Calculated properties

beta-Ga2O3 (010) (clean surface), Ga atom (in C2H6Ga; bonded to 2 C, and to 2 O of the surface) of reacted GaMe3 (split into C2H6Ga (on O) and CH3 (on Ga)), surface concentration Γ = 0.73 nm⁻² by HSE06 ΔSCF on r2SCAN+rVV10 geometries (remark: its lab check passed, but had no case like this; the surface is metastable, as it has a lower form; other products may be lower) => EB(Ga 2p3/2) − EB(substrate Ga 2p3/2) -0.28 eV